First-principles data

One impact of a neutral 50 eV Ar atom on clean α-quartz SiO2(0001) closed with siloxane bridges (normal incidence, impact parameter 1.66 Å to a topmost O and 1.59 Å to a second O 0.2 Å below the top, T = 0 K) was studied in r2SCAN molecular dynamics (remark: the total energy wasn't well conserved; one trajectory, not a mean), where its largest kinetic energy acquired by a recoiling Si atom of the target equals 3.00 eV and its largest kinetic energy acquired by a recoiling O atom of the target equals 11.71 eV.